Calculated properties

According to HSE06-D3//r2SCAN+rVV10, HF/m-ZrO$_{2}$($\bar{1}$11), hydroxylated (terminal OH: 2.3 nm⁻², bridging OH: 2.3 nm⁻², H$_{2}$O: 2.3 nm⁻²) (coverage 0.75 per nm², reacted: split into F (on Zr) and H (on O), 1 F-H bond opened) (remark: not checked against measurements; other products may be lower) has an E$_{ads}$ for reactive adsorption from the gas phase (negative if exothermic) of -1.65 eV.
At the HSE06-D3//r2SCAN+rVV10 level, atomic H adsorbed on amorphous SiO2 with 4.1 Si-CH3 per nm² (coverage 0.69 per nm², reacted: CH4 (with CH3 from the surface, unbound)) (remark: not checked against measurements; one small patch, and a learned potential made the glass; other products may be lower) shows an E$_{ads}$ for reactive adsorption from the gas phase (negative if exothermic) of -0.75 eV.
According to ωB97M-V//r2SCAN+rVV10, clean p(2×2) Si(100) with tilted (buckled) surface dimers and adsorbed H$_{2}$Se (coverage 0.85 per nm², reacted: split into SeH (on Si) and H (on Si), 1 Se-H bond opened) (remark: the same calculation in r2SCAN+rVV10 missed its lab check) has an E$_{ads}$ for reactive adsorption from the gas phase (negative if exothermic) of -2.41 eV.
At the rev-vdW-DF2 level, AsH$_{3}$/θ-TaN(0001), bare Ta termination (coverage 1.12 per nm², reacted: split into AsH (on Ta) and 2 × H (on Ta), 2 As-H bonds opened) (remark: the same calculation in r2SCAN+rVV10 missed its lab check; the surface is metastable, as it has a lower form) shows an E$_{ads}$ for reactive adsorption from the gas phase (negative if exothermic) of -5.36 eV.
At the HSE06-D3//r2SCAN+rVV10 level, SiMe2(NMe2)2 adsorbed on bare β-Ga2O3(010) (coverage 0.73 per nm², reacted: split into SiC4H12N (on Ga and O) and C2H6N (on Ga), 1 Si-N bond opened) (remark: not checked against measurements; the surface is metastable, as it has a lower form; other products may be lower) shows an E$_{ads}$ for reactive adsorption from the gas phase (negative if exothermic) of -4.14 eV.
At the ωB97M-V//r2SCAN+rVV10 level, MeSO3H adsorbed on amorphous Si3N4 with 4.3 NH2 and 4.3 NH per nm² (coverage 0.86 per nm², reacted: split into CH3SO3 (on Si) and H (on N), 1 O-H bond opened) (remark: not checked against measurements; one small patch, and a learned potential made the glass; the surface is metastable, as it has a lower form; other products may be lower) shows an E$_{ads}$ for reactive adsorption from the gas phase (negative if exothermic) of -1.92 eV.
According to r2SCAN+rVV10, HCl* on m-HfO$_{2}$(001) fluorinated with 7.6 bridging F per nm² (coverage 0.95 per nm², reacted: split into Cl (on Hf) and H (on O), 1 Cl-H bond opened) (remark: not checked against measurements; one of several forms of this termination; the surface is metastable, as it has a lower form) has an E$_{ads}$ for reactive adsorption from the gas phase (negative if exothermic) of -1.43 eV.
According to rev-vdW-DF2, MeSO3H adsorbed on bare Co(0001) (coverage 1.19 per nm², reacted: split into CH3SO2 (on Co) and OH (on Co), 1 S-O bond opened) (remark: the same calculation in r2SCAN+rVV10 missed its lab check; other products may be lower) has an E$_{ads}$ for reactive adsorption from the gas phase (negative if exothermic) of -2.25 eV.
According to r2SCAN+rVV10, WF$_{6}$ adsorbed at the bare TiN(111) surface terminated by Ti atoms (coverage 1.08 per nm², reacted: split into WF4 (on Ti) and 2 × F (on Ti), 2 W-F bonds opened) (remark: this method missed its lab check; the slab's magnetism is unchecked; the slab's magnetism is probably much exaggerated; other products may be lower) has an E$_{ads}$ for reactive adsorption from the gas phase (negative if exothermic) of -7.34 eV.
At the rev-vdW-DF2//r2SCAN+rVV10 level, NF$_{3}$ on amorphous InGaZnO$_{4}$ with 6.9 OH/nm² (coverage 0.86 per nm², reacted: split into NOF (with O from the surface, unbound), F (on Ga and Zn) and F (on Ga), 2 F-N bonds opened) (remark: not checked against measurements; one small patch, and a learned potential made the glass; the surface is metastable, as it has a lower form; other products may be lower) shows an E$_{ads}$ for reactive adsorption from the gas phase (negative if exothermic) of -4.33 eV.
According to rev-vdW-DF2, GeCl4 adsorbed on bare W(110) (coverage 0.88 per nm², reacted: split into GeCl (on W) and 3 × Cl (on W), 3 Ge-Cl bonds opened) (remark: the same calculation in r2SCAN+rVV10 missed its lab check) has an E$_{ads}$ for reactive adsorption from the gas phase (negative if exothermic) of -6.51 eV.
According to vdW-DF2, N$_{2}$O adsorbed on the clean Rh(111) surface (coverage 1.01 per nm², reacted: split into N2 (on Rh) and O (on Rh), 1 N-O bond opened) (remark: the same calculation in r2SCAN+rVV10 missed its lab check; other products may be lower) has an E$_{ads}$ for reactive adsorption from the gas phase (negative if exothermic) of -3.12 eV.
According to rev-vdW-DF2, CoCp2 adsorbed on bare RuAl(110) (coverage 1.00 per nm², reacted: split into CoC10H8 (on Ru) and 2 × H (on Ru), 2 C-H bonds opened) (remark: the same calculation in r2SCAN+rVV10 missed its lab check; other products may be lower) has an E$_{ads}$ for reactive adsorption from the gas phase (negative if exothermic) of -3.27 eV.
According to r2SCAN+rVV10, GaBr$_{3}$ adsorbed on the clean Cu(111) surface (coverage 1.14 per nm², reacted: split into GaBr (on Cu) and 2 × Br (on Cu), 2 Br-Ga bonds opened) (remark: this method missed its lab check; counts from the monomer, though the vapour can be largely dimers; other products may be lower) has an E$_{ads}$ for reactive adsorption from the gas phase (negative if exothermic) of -2.96 eV.
At the r2SCAN+rVV10 level, clean NiAl(110) with adsorbed SiI$_{4}$ (coverage 1.08 per nm², reacted: split into Si (on Al and Ni) and 4 × I (on Al and Ni), 4 I-Si bonds opened) (remark: this method missed its lab check; other products may be lower) shows an E$_{ads}$ for reactive adsorption from the gas phase (negative if exothermic) of -3.71 eV.
At the RPBE level, H$_{2}$O adsorbed on the clean Ti(0001) surface (coverage 0.84 per nm², reacted: split into O (on Ti) and 2 × H (on Ti), 2 O-H bonds opened) (remark: the same calculation in r2SCAN+rVV10 missed its lab check; the slab's magnetism is unchecked; other products may be lower) shows an E$_{ads}$ for reactive adsorption from the gas phase (negative if exothermic) of -5.05 eV.